C34H26 in P-1, at 0.5 GPa by DFT-LDA → calculated band gap 1.5 eV